Relaxed structures from a DFT study of these cases:
- N on O's site with added F near the interface of amorphous Al2O3 on amorphous InGaZnO4
- N on O's site near the interface of amorphous Al2O3 on amorphous InGaZnO4

They can include metastable forms and reference structures, such as a clean host or a free molecule. Learned potentials proposed many of the starting structures, and made any amorphous part.

A periodic cell (Al52FGa20In20NO157Zn20, charge +1, net moment 1 μB), relaxed in r2SCAN:
271
Lattice="11 0 0 0 11 0 0 0 25.6374" pbc="T T T"
Ga 8.284 3.679 0.287
O 7.569 9.462 0.271
O 0.283 9.905 0.266
In 2.526 3.873 0.473
Zn 6.882 0.227 0.672
Zn 3.584 0.496 0.683
O 5.688 7.148 0.658
Ga 5.747 5.256 0.978
O 8.944 5.291 0.992
In 10.921 6.128 1.081
In 3.533 7.47 1.102
O 1.377 7.691 1.118
In 9.415 9.088 1.105
O 5.915 3.164 1.179
O 3.877 5.257 1.422
O 3.341 9.757 1.547
O 3.143 2.186 1.624
O 9.017 2.602 1.601
Zn 10.918 2.842 1.702
O 0.37 0.934 1.763
Zn 1.474 9.61 1.876
O 0.861 4.459 2.125
O 5.715 0.27 2.276
O 9.704 7.47 2.492
Ga 5.795 2.068 2.611
O 8.803 10.444 2.678
O 6.349 5.427 2.806
Zn 8.464 5.756 2.84
O 4.248 7.657 3.066
Ga 10.391 0.241 3.167
Zn 4.479 4.71 3.312
Ga 2.872 1.974 3.411
In 4.336 9.858 3.407
Zn 8.754 2.76 3.502
O 0.472 9.694 3.561
O 1.193 6.749 3.725
O 4.616 2.772 3.904
Ga 1.23 4.866 3.896
Ga 10.806 7.914 3.943
O 7.069 1.956 3.969
In 6.087 7.228 3.999
O 2.98 0.318 4.099
O 9.197 4.495 4.125
O 1.604 2.907 4.264
O 9.982 1.472 4.42
O 3.076 5.113 4.534
O 6.045 9.312 4.527
In 7.521 10.87 4.485
Zn 2.97 7.098 4.577
O 7.915 6.916 4.887
Zn 1.718 10.184 5.089
O 3.166 8.912 5.19
Ga 5.747 2.329 5.54
Zn 10.923 2.712 5.587
O 0.552 4.679 5.643
O 4.964 6.739 5.733
O 10.557 7.917 5.718
In 8.261 5.042 5.855
O 8.902 10.171 5.872
O 6.392 0.707 6.116
In 2.536 3.817 6.166
O 6.539 3.901 6.171
In 4.76 8.664 6.54
O 4.104 2.359 6.575
In 8.644 8.206 6.574
Zn 0.154 6.286 6.658
O 0.96 10.514 6.827
O 1.347 2.286 7.038
Zn 5.316 5.305 6.952
O 9.576 2.439 7.148
In 9.936 0.275 7.307
Zn 2.701 0.81 7.3
O 9.118 6.193 7.353
O 1.665 7.299 7.456
O 6.755 8.788 7.506
O 4.115 10.416 7.625
O 3.611 4.655 7.823
Ga 0.95 8.915 7.844
In 6.284 10.907 8.059
F 0.386 5.029 8.224
Ga 4.296 2.884 8.417
O 10.139 8.906 8.403
N 6.407 5.656 8.523
In 7.977 2.665 8.558
O 4.274 7.806 8.598
O 8.28 0.355 8.676
O 5.967 1.981 8.696
In 0.29 2.977 8.74
Zn 2.811 6.371 8.683
O 7.309 4.81 9.016
O 3.1 1.614 9.208
Zn 9.358 5.566 9.232
O 10.871 0.913 9.329
In 6.294 7.685 9.337
Ga 3.764 9.482 9.317
O 1.931 9.582 9.308
O 9.511 3.651 9.686
O 5.52 9.91 9.902
Zn 1.601 0.317 9.987
O 1.618 3.815 10.111
Ga 9.836 8.132 10.07
O 4.581 3.493 10.249
O 8.134 7.397 10.231
O 10.65 6.545 10.439
In 9.273 0.357 10.613
Zn 5.908 2.057 10.709
O 2.901 6.354 10.681
O 7.816 1.867 10.821
Ga 2.837 2.717 10.908
Ga 4.229 5.088 11.078
O 5.505 6.368 11.324
O 9.843 9.498 11.329
In 1.083 5.373 11.472
O 2.023 1.24 11.61
O 3.381 9.357 11.603
In 9.072 3.207 11.752
Zn 7.603 6.563 11.938
Zn 5.191 10.383 11.883
Ga 4.278 7.676 11.969
O 5.191 1.234 12.273
O 10.854 3.858 12.329
O 3.169 4.108 12.291
O 5.833 8.645 12.385
O 7.942 4.779 12.461
O 10.04 1.124 12.571
Ga 0.861 1.257 12.998
Ga 9.846 8.93 13.096
Ga 2.339 9.2 13.216
O 8.317 7.854 13.316
O 0.607 8.281 13.287
O 3.271 7.446 13.46
O 0.978 5.576 13.646
Ga 6.017 1.891 13.764
O 7.844 2.305 13.866
O 5.802 3.749 13.926
O 1.485 10.764 13.878
Zn 3.949 4.254 13.992
Ga 6.747 8.671 13.963
Al 0.088 4.108 14.092
Al 7.643 4.171 14.091
O 0.994 2.564 14.247
O 6.592 10.468 14.248
Al 0.77 7.03 14.537
O 9.588 9.985 14.576
In 9.25 1.045 14.791
O 9.429 4.113 14.842
O 3.162 9.334 15.038
O 7.355 5.64 15.095
Al 3.664 7.612 15.299
O 5.742 7.724 15.334
O 4.101 5.782 15.35
O 10.267 7.266 15.441
O 5.394 1.519 15.51
Al 1.964 10.483 15.622
O 3.128 3.491 15.717
O 1.986 6.909 15.767
Al 6.293 0.031 15.865
Al 5.771 5.858 15.924
Al 8.731 6.485 15.898
Al 1.335 2.549 16.033
O 0.709 4.322 16.028
Al 9.888 8.984 16.025
Al 2.406 5.167 16.095
O 2.231 1.066 16.275
O 10.485 1.985 16.327
O 8.258 8.224 16.348
O 7.954 0.354 16.384
O 0.503 9.693 16.374
Al 4.629 2.834 16.471
Al 9.764 3.659 16.649
O 5.715 4.208 16.797
O 5.583 9.803 16.882
Al 6.595 8.275 16.999
O 8.056 2.931 17.236
O 8.938 5.262 17.196
O 3.947 7.726 17.299
O 6.602 6.453 17.473
Al 7.269 4.474 17.622
O 2.747 10.235 17.679
Al 7.941 1.295 17.864
O 2.521 5.263 17.852
Al 4.196 9.359 17.861
O 4.249 2.036 17.965
O 1.518 2.641 18.025
Al 2.617 1.106 18.139
Al 0.998 9.64 18.092
Al 2.74 6.935 18.347
O 10.322 3.576 18.474
O 1.389 8.011 18.593
O 10.207 9.163 18.586
O 6.486 0.649 18.651
Al 10.913 1.879 18.741
Al 1.161 4.367 18.655
O 0.889 0.275 18.833
O 9.36 0.933 18.831
O 6.832 8.58 18.761
O 0.132 5.809 18.895
Al 9.468 5.112 19.231
Al 7.237 6.857 19.209
Al 10.71 7.502 19.311
O 7.495 4.8 19.351
O 8.969 6.892 19.404
Al 5.101 1.586 19.489
O 4.571 9.389 19.64
Al 9.493 10.373 19.673
Al 6.396 10.04 19.806
O 3.326 0.935 19.895
O 3.483 6.777 19.947
O 1.905 4.277 20.343
O 5.975 6.445 20.395
O 0.485 1.968 20.481
O 5.996 2.855 20.456
O 8.002 10.278 20.529
Al 1.007 0.235 20.737
Al 6.176 4.667 20.791
Al 4.859 7.812 20.758
O 5.563 0.407 20.88
O 9.811 4.722 20.944
O 2.089 9.786 20.852
Al 3.767 10.521 20.947
O 0.131 7.513 21.035
Al 2.975 5.515 21.063
O 10.469 10.414 21.096
Al 1.346 3.045 21.503
O 6.215 8.842 21.467
O 4.396 4.61 21.641
Al 6.604 1.698 21.815
Al 0.076 5.809 21.835
Al 1.689 8.201 21.791
O 3.631 8.253 22.029
Al 7.619 9.655 22.139
O 8.281 2.345 22.226
O 1.848 6.301 22.167
O 7.221 4.869 22.291
Al 8.9 4.194 22.383
O 1.03 0.503 22.544
O 2.724 2.488 22.525
O 0.458 3.998 22.651
O 3.877 10.946 22.758
Al 4.166 3.418 22.934
Al 10.636 10.265 22.883
O 7.002 0.126 23.016
O 9.077 9.091 22.985
O 5.625 2.438 23.124
O 9.79 5.95 23.096
Al 2.493 0.878 23.331
O 0.8 8.893 23.29
O 5.039 6.424 23.624
Al 6.603 5.761 23.691
Al 4.153 7.891 23.653
Al 5.361 10.809 23.724
Al 8.706 1.696 23.842
Al 9.278 7.476 23.761
O 10.017 0.53 24.189
O 9.326 3.517 24.187
O 7.584 7.168 24.204
Al 0.101 3.918 24.338
O 5.368 9.113 24.264
O 4.076 3.501 24.707
O 2.833 8.002 24.777
O 2.156 0.546 24.987
Al 5.72 2.619 25.013
Al 1.05 8.402 25.021
O 7.505 1.927 25.147
O 6.687 4.574 25.054
O 5.192 0.804 25.191
O 1.027 5.143 25.179
O 10.265 7.681 25.219
Al 6.559 8.21 25.22
O 0.591 2.579 25.385
Al 0.45 0.735 25.537

A periodic cell (Al52FGa20In20NO157Zn20, charge -2), relaxed in r2SCAN:
271
Lattice="11 0 0 0 11 0 0 0 25.6374" pbc="T T T"
O 7.465 9.475 0.187
O 0.283 9.849 0.178
Ga 8.285 3.696 0.371
In 2.484 3.82 0.477
O 5.545 7.107 0.617
Zn 3.558 0.43 0.706
Zn 7.07 0.326 0.831
In 9.347 9.065 0.902
Ga 5.713 5.202 1.116
O 9.022 5.254 1.1
O 1.359 7.676 1.138
O 5.82 3.159 1.219
In 10.928 6.135 1.223
In 3.497 7.383 1.153
O 3.815 5.181 1.495
O 2.878 2.026 1.578
O 0.308 0.878 1.675
O 8.982 2.612 1.737
Zn 10.903 2.803 1.661
O 3.288 9.749 1.725
Zn 1.368 9.559 1.855
O 0.916 4.397 2.034
O 8.682 10.627 2.232
O 5.995 0.479 2.511
O 9.38 7.666 2.453
O 6.509 5.59 2.731
Ga 5.7 2.281 2.817
Zn 8.41 5.917 2.921
Ga 10.236 0.234 2.992
O 3.87 7.325 3.239
Ga 2.627 1.913 3.389
Zn 3.904 4.753 3.464
O 0.275 9.691 3.48
O 0.458 6.619 3.584
Zn 8.759 2.839 3.653
In 4.032 9.56 3.666
O 4.203 2.796 3.756
Ga 0.662 4.66 3.873
In 7.268 10.445 3.916
O 1.098 2.723 4.014
O 6.905 2.819 4.109
Ga 10.242 8.084 4.088
O 5.915 8.931 4.063
O 9.783 4.467 4.17
Zn 2.211 7.061 4.265
O 2.871 0.333 4.399
O 9.813 1.269 4.432
In 5.865 6.799 4.4
O 2.323 5.104 4.662
O 7.997 6.583 4.934
O 8.873 9.452 4.938
O 4.96 4.938 5.119
Zn 1.378 10.143 5.09
O 2.71 8.726 5.183
Ga 5.956 3.401 5.611
O 7.166 0.472 5.731
Zn 0.324 2.262 5.714
O 10.587 7.876 5.897
In 8.914 4.818 6.071
In 9.276 0.22 6.202
Zn 3.305 1.042 6.434
O 5.37 7.225 6.415
In 2.936 4.218 6.511
In 8.49 7.962 6.541
O 4.542 2.558 6.551
O 0.365 10.724 6.589
O 9.879 2.907 6.833
O 1.881 2.329 6.867
N 7.138 4.112 6.919
In 3.797 8.35 6.989
Zn 0.327 6.613 7.142
O 1.037 4.898 7.184
O 4.298 10.484 7.158
Zn 5.855 5.592 7.392
O 9.265 6.266 7.619
In 6.459 10.934 7.625
O 1.746 7.931 7.73
O 7.278 8.983 7.873
Ga 0.784 9.54 7.96
O 8.548 0.591 8.091
O 4.229 4.631 8.165
In 8.098 2.743 8.354
In 0.383 3.364 8.522
O 6.179 1.825 8.621
Ga 4.587 2.781 8.568
O 10.18 9.206 8.805
O 3.506 1.3 9.114
O 4.209 8.522 9.059
Ga 3.934 10.435 9.121
O 6.128 6.319 9.234
Zn 8.306 5.574 9.252
O 2.007 10.062 9.282
O 9.536 3.951 9.449
O 10.991 1.455 9.491
Zn 2.343 7.843 9.694
In 6.372 8.343 9.681
O 5.753 10.467 9.819
In 9.542 0.057 9.926
Zn 1.724 0.903 9.918
F 7.093 4.069 9.924
O 1.82 3.915 9.965
Ga 4.88 5.297 10.204
Ga 10.055 8.019 10.264
O 4.643 3.438 10.426
O 8.392 7.205 10.377
O 0.61 7.085 10.47
Zn 6.247 1.383 10.562
O 8.186 1.502 10.595
O 3.35 6.452 10.675
Ga 2.982 3.057 11.177
In 9.288 3.01 11.438
O 9.842 9.513 11.396
In 1.354 5.388 11.527
O 2.267 1.45 11.696
O 3.409 9.337 11.814
Ga 4.306 7.505 11.948
O 5.554 5.957 11.961
Zn 7.603 6.295 12.025
O 5.941 8.542 11.968
O 0.049 3.75 12.095
O 5.319 1.246 12.234
Zn 5.037 10.366 12.283
O 2.901 4.289 12.531
O 8.326 4.588 12.467
O 10.197 1.22 12.804
Ga 1.024 1.331 13.031
Ga 9.852 8.987 13.148
O 8.361 7.783 13.286
Ga 2.335 9.124 13.307
Zn 4.45 4.935 13.356
O 3.344 7.341 13.493
O 0.602 8.29 13.467
Ga 5.979 2.059 13.704
O 0.656 5.597 13.66
Al 0.037 3.99 13.841
Ga 6.733 8.482 13.762
O 7.808 2.206 13.908
O 1.585 10.788 13.893
O 5.939 3.881 13.985
Al 7.849 4.049 14.066
O 6.288 10.221 14.069
O 1.054 2.637 14.338
Al 0.702 6.97 14.664
O 9.552 9.952 14.658
In 9.365 1.079 14.771
O 9.561 3.866 14.861
O 7.534 5.565 15.058
O 3.145 9.23 15.102
O 5.79 7.613 15.217
Al 3.707 7.507 15.307
O 5.342 1.455 15.385
O 4.186 5.697 15.35
Al 1.981 10.453 15.619
O 10.278 7.235 15.656
Al 6.231 10.941 15.668
Al 5.885 5.668 15.809
O 2.039 6.768 15.755
O 3.114 3.4 15.868
Al 1.439 2.533 16.101
Al 2.547 5.059 16.12
Al 8.713 6.481 16.051
Al 9.883 8.975 16.12
O 7.867 0.293 16.241
O 2.283 0.999 16.313
Al 4.635 2.749 16.428
O 0.76 4.265 16.439
O 8.238 8.223 16.388
O 0.538 9.666 16.383
O 10.589 1.872 16.454
Al 9.9 3.577 16.679
O 5.791 4.081 16.768
O 5.58 9.757 16.8
Al 6.551 8.207 16.924
O 8.118 2.793 17.239
O 8.963 5.134 17.216
O 4.012 7.681 17.304
O 6.663 6.378 17.373
Al 7.321 4.302 17.617
O 2.788 10.177 17.74
Al 7.939 1.14 17.778
O 4.341 1.923 17.947
O 2.651 5.224 17.896
Al 4.248 9.32 17.859
O 1.579 2.522 18.126
Al 1.047 9.578 18.086
Al 2.679 1.046 18.16
Al 2.796 6.891 18.348
O 10.32 3.474 18.535
Al 1.161 4.314 18.471
O 10.205 9.071 18.519
O 1.415 7.943 18.576
O 6.527 0.526 18.669
Al 10.925 1.776 18.691
O 6.771 8.489 18.718
O 9.357 0.79 18.769
O 0.13 5.743 18.848
O 0.884 0.169 18.87
Al 7.219 6.766 19.143
Al 9.485 5.025 19.206
O 7.472 4.72 19.334
O 8.957 6.817 19.347
Al 10.717 7.418 19.255
Al 5.156 1.499 19.488
Al 9.507 10.268 19.65
O 4.589 9.334 19.656
Al 6.416 9.953 19.798
O 3.378 0.883 19.911
O 3.482 6.752 19.977
O 1.851 4.247 20.306
O 5.97 6.374 20.361
O 0.448 1.872 20.498
O 6.007 2.783 20.485
O 8.024 10.145 20.528
Al 0.989 0.161 20.744
Al 6.168 4.606 20.79
Al 4.867 7.747 20.775
O 5.603 0.332 20.896
O 9.775 4.685 20.937
O 2.105 9.738 20.865
Al 2.949 5.441 21.027
O 0.132 7.446 20.986
Al 3.792 10.466 20.963
O 10.467 10.306 21.09
Al 1.307 3.011 21.452
O 6.223 8.753 21.486
O 4.374 4.535 21.624
Al 0.07 5.752 21.799
Al 1.693 8.136 21.762
Al 6.593 1.637 21.855
O 3.626 8.216 22.04
O 1.843 6.246 22.153
Al 7.601 9.601 22.156
O 8.265 2.311 22.263
O 7.194 4.825 22.316
Al 8.884 4.173 22.392
O 2.685 2.443 22.508
O 1.011 0.407 22.562
O 0.429 3.957 22.634
O 3.899 10.928 22.774
Al 4.142 3.356 22.936
Al 10.623 10.184 22.879
O 6.987 0.072 23.041
O 9.06 9.03 23.01
O 9.769 5.904 23.069
O 5.606 2.377 23.168
Al 2.484 0.83 23.311
O 0.786 8.799 23.263
O 5.022 6.366 23.581
Al 6.576 5.701 23.738
Al 4.124 7.826 23.662
Al 9.245 7.404 23.765
Al 5.359 10.78 23.8
Al 8.708 1.704 23.884
O 9.986 0.487 24.183
O 9.307 3.515 24.216
Al 0.086 3.933 24.333
O 7.554 7.119 24.253
O 5.306 9.065 24.258
O 4.044 3.456 24.712
O 2.815 7.937 24.804
O 2.163 0.477 24.964
Al 1.039 8.317 24.994
Al 5.69 2.585 25.083
O 6.69 4.557 25.128
O 7.517 1.932 25.206
O 0.999 5.152 25.182
O 10.264 7.603 25.198
Al 6.479 8.173 25.237
O 5.199 0.758 25.285
O 0.562 2.542 25.321
Al 0.45 0.695 25.471

A periodic cell (Al52FGa20In20NO157Zn20, charge -2), relaxed in r2SCAN:
271
Lattice="11 0 0 0 11 0 0 0 25.6374" pbc="T T T"
O 7.474 9.433 0.202
O 0.28 9.812 0.214
Ga 8.275 3.63 0.36
In 2.481 3.797 0.49
O 5.516 7.096 0.613
Zn 3.53 0.407 0.72
Zn 7.07 0.29 0.821
O 9.005 5.212 1.011
In 9.347 9.018 0.951
Ga 5.716 5.184 1.085
In 10.898 6.085 1.099
O 5.823 3.139 1.202
In 3.472 7.343 1.205
O 1.338 7.613 1.171
O 3.825 5.154 1.488
O 2.884 2.02 1.606
O 0.292 0.838 1.701
O 8.99 2.584 1.745
Zn 10.925 2.774 1.746
O 3.233 9.718 1.736
Zn 1.314 9.473 1.928
O 0.887 4.446 2.043
O 8.674 10.606 2.245
O 9.549 7.562 2.436
O 5.954 0.465 2.477
O 6.575 5.579 2.66
Ga 5.665 2.266 2.791
Zn 8.489 5.821 2.866
Ga 10.23 0.204 3.031
O 3.856 7.259 3.3
Ga 2.612 1.95 3.425
Zn 3.923 4.783 3.48
O 0.246 9.665 3.56
Zn 8.742 2.769 3.666
In 4.005 9.566 3.655
O 4.216 2.81 3.779
O 0.984 2.637 3.948
Ga 0.646 4.657 3.89
In 7.213 10.5 3.907
O 0.489 6.608 4
O 5.902 8.934 3.959
O 6.887 2.73 4.098
O 9.757 4.413 4.11
Ga 10.184 8.01 4.213
In 5.961 6.823 4.298
O 2.879 0.38 4.439
O 9.755 1.197 4.497
Zn 2.314 6.968 4.541
O 2.336 4.878 4.633
O 8.154 6.596 4.796
O 8.726 9.374 4.882
O 5.093 5.032 5.057
Zn 1.399 10.134 5.128
O 2.805 8.81 5.234
Ga 5.933 3.428 5.547
Zn 0.312 2.189 5.73
O 7.156 0.411 5.792
In 8.947 4.886 6.01
O 10.449 8.113 6.068
In 9.267 10.988 6.201
Zn 3.312 1.121 6.413
F 3.256 6.482 6.421
O 5.89 7.396 6.416
In 8.194 7.935 6.525
O 4.539 2.643 6.571
In 2.839 4.342 6.634
O 0.386 10.834 6.605
N 7.157 4.124 6.835
O 1.856 2.405 6.899
O 9.941 3.042 6.85
In 4.025 8.371 6.937
Zn 0.294 6.777 7.123
O 4.337 10.559 7.201
O 0.939 5.037 7.302
Zn 5.89 5.61 7.319
O 9.16 6.321 7.573
In 6.468 10.987 7.715
O 1.716 8.067 7.763
Ga 0.804 9.641 7.988
O 8.615 0.633 8.067
In 8.163 2.722 8.118
O 7.38 9.105 8.065
O 4.295 4.69 8.22
Ga 4.632 2.826 8.546
In 0.304 3.479 8.567
O 6.259 1.926 8.673
O 10.241 9.335 8.916
O 4.283 8.505 9.02
O 3.537 1.405 9.145
Ga 3.914 10.477 9.13
Zn 8.323 5.692 9.223
O 6.289 6.189 9.271
O 2.035 10.207 9.293
O 9.216 3.97 9.491
O 10.906 1.632 9.636
Zn 2.352 7.775 9.584
In 6.404 8.335 9.745
Zn 1.693 1.049 9.855
O 5.684 10.526 9.878
In 9.529 0.09 9.961
O 1.847 3.938 9.959
Ga 4.826 5.346 10.154
Ga 10.102 8.092 10.323
O 4.769 3.483 10.442
O 8.435 7.263 10.42
O 0.623 7.095 10.488
Zn 6.22 1.397 10.602
O 3.358 6.488 10.647
O 8.139 1.417 10.727
Ga 3.062 3.059 11.146
In 9.303 2.926 11.472
In 1.376 5.407 11.547
O 9.859 9.553 11.476
O 2.267 1.489 11.671
O 3.42 9.334 11.823
O 5.548 5.996 11.939
Ga 4.305 7.533 11.949
Zn 7.626 6.308 12.039
O 5.958 8.565 11.958
O 10.995 3.842 12.078
O 5.258 1.284 12.266
Zn 5.031 10.392 12.268
O 8.206 4.523 12.388
O 2.938 4.301 12.488
O 10.218 1.263 12.827
Ga 1.055 1.34 13.027
Ga 9.854 8.983 13.204
Zn 4.463 4.969 13.34
O 8.36 7.774 13.315
Ga 2.332 9.116 13.304
O 3.341 7.327 13.489
O 0.605 8.283 13.494
Ga 5.959 2.071 13.727
O 0.715 5.595 13.697
Al 0.045 4.004 13.836
Ga 6.733 8.49 13.77
O 7.792 2.206 13.921
O 1.592 10.789 13.879
O 5.921 3.895 14.011
Al 7.835 4.049 14.044
O 6.284 10.227 14.064
O 1.078 2.66 14.317
Al 0.707 6.973 14.699
O 9.555 9.95 14.71
In 9.351 1.071 14.777
O 9.556 3.889 14.831
O 7.532 5.567 15.037
O 3.152 9.229 15.091
O 5.778 7.61 15.207
O 4.179 5.694 15.349
Al 3.713 7.506 15.308
O 5.329 1.45 15.399
Al 1.986 10.451 15.607
O 10.277 7.234 15.683
Al 6.221 10.936 15.67
Al 5.881 5.643 15.792
O 2.047 6.78 15.785
O 3.108 3.399 15.873
Al 8.702 6.481 16.046
Al 1.434 2.534 16.089
Al 2.544 5.06 16.12
O 7.853 0.292 16.243
Al 9.882 8.973 16.191
O 2.277 0.997 16.306
O 10.583 1.879 16.421
Al 4.624 2.745 16.436
O 0.753 4.264 16.434
O 8.222 8.215 16.388
O 0.56 9.654 16.376
Al 9.895 3.58 16.663
O 5.785 4.071 16.77
O 5.574 9.748 16.797
Al 6.536 8.191 16.921
O 8.114 2.788 17.232
O 8.955 5.128 17.204
O 4.016 7.677 17.311
O 6.657 6.363 17.361
Al 7.316 4.296 17.613
O 2.797 10.178 17.74
Al 7.926 1.138 17.778
O 2.646 5.216 17.898
Al 4.252 9.314 17.869
O 4.33 1.921 17.953
O 1.567 2.512 18.12
Al 1.065 9.573 18.074
Al 2.674 1.043 18.157
Al 2.79 6.885 18.346
O 10.312 3.465 18.524
Al 1.154 4.306 18.467
O 10.182 9.062 18.462
O 1.407 7.94 18.578
O 6.516 0.516 18.67
Al 10.918 1.77 18.695
O 6.754 8.475 18.715
O 9.351 0.78 18.756
O 0.122 5.735 18.838
O 0.875 0.154 18.863
Al 7.207 6.753 19.139
Al 9.477 5.017 19.2
Al 10.711 7.407 19.246
O 7.467 4.714 19.328
O 8.949 6.812 19.338
Al 5.146 1.489 19.49
Al 9.501 10.254 19.631
O 4.58 9.324 19.665
Al 6.406 9.937 19.801
O 3.367 0.875 19.913
O 3.467 6.743 19.981
O 1.84 4.23 20.302
O 5.958 6.36 20.359
O 0.438 1.854 20.491
O 6.002 2.771 20.48
O 8.021 10.13 20.518
Al 0.984 0.142 20.737
Al 6.16 4.592 20.788
Al 4.854 7.731 20.788
O 5.594 0.321 20.897
O 9.768 4.672 20.927
O 2.103 9.722 20.861
Al 2.937 5.425 21.026
O 0.126 7.436 20.979
Al 3.784 10.46 20.965
O 10.465 10.276 21.071
Al 1.297 2.992 21.447
O 6.217 8.742 21.481
O 4.361 4.517 21.62
Al 0.055 5.738 21.797
Al 1.688 8.12 21.765
Al 6.585 1.623 21.852
O 3.614 8.192 22.057
O 1.825 6.224 22.151
Al 7.596 9.586 22.151
O 8.259 2.281 22.251
O 7.192 4.803 22.305
Al 8.886 4.149 22.389
O 2.67 2.424 22.508
O 1 0.393 22.551
O 0.403 3.922 22.625
O 3.885 10.914 22.775
Al 4.128 3.337 22.934
Al 10.619 10.163 22.87
O 6.979 0.053 23.041
O 9.054 9.009 22.995
O 9.751 5.887 23.059
O 5.594 2.358 23.162
Al 2.466 0.811 23.317
O 0.79 8.791 23.267
O 5.015 6.347 23.573
Al 6.569 5.677 23.727
Al 4.11 7.802 23.685
Al 9.229 7.387 23.755
Al 5.346 10.761 23.8
Al 8.702 1.664 23.871
O 9.984 0.452 24.182
O 9.305 3.469 24.2
Al 0.086 3.86 24.329
O 7.541 7.097 24.251
O 5.301 9.048 24.259
O 4.027 3.428 24.709
O 2.806 7.915 24.835
O 2.144 0.449 24.969
Al 1.039 8.314 25.006
Al 5.676 2.564 25.073
O 6.671 4.518 25.099
O 1.012 5.096 25.142
O 7.511 1.895 25.199
O 10.264 7.588 25.176
Al 6.469 8.15 25.24
O 5.178 0.738 25.284
O 0.551 2.503 25.358
Al 0.435 0.659 25.506
